When a sheet of VSn2S4Se2 [C2/m] (1 layer) is calculated with LDA, the E_vac − EF is 6.05 eV.